Simulation summary

Within RPBE//r2SCAN+rVV10, the reaction Al(HCOO)3* + 3 H* (on O) → Al vacancy holding 3 H + Al(HCOO)3(g) at a top Al atom (originally bonded to 3 O) on bare amorphous Al2O3 (1.11 nm² cell) (remark: not checked against measurements; one patch of a glass that a learned potential made) is found to have an E_des(etch product) of 2.10 eV.
The reaction Hf(OCH3)3* + F* → Hf vacancy + HfF(OCH3)3(g) at a top Hf atom (originally bonded to 5 F and 1 O) on F-covered amorphous HfO2 (6.7 F atoms/nm²) (1.19 nm² cell) was studied in ωB97M-V//r2SCAN+rVV10 (remark: not checked against measurements; one patch of a glass that a learned potential made; the surface is metastable, as it has a lower form), where its E_des(etch product) equals 5.37 eV.
Within HSE06-D3(BJ)//r2SCAN+rVV10, the reaction Al(acac)* + 2 F* → AlF2(acac)(g) at the added Al atom (originally bonded to 5 F) on α-AlF3(01-12) with a single AlF3 ad-unit (1.92 nm² cell) (remark: not checked against measurements; a state may be metastable) is found to have an E_des(etch product) of 2.67 eV.